Calculated properties

the gas-phase reaction Si(CH3)3(OC(CH3)(CHC(CH3)(O))) → Hacac + Si(CH2)(CH3)2 (Hacac: acetylacetone (enol)) was studied in rev-vdW-DF2//PBE0-D3(BJ) (remark: not checked against measurements), where its reaction enthalpy at 298 K equals 242.7 kJ/mol.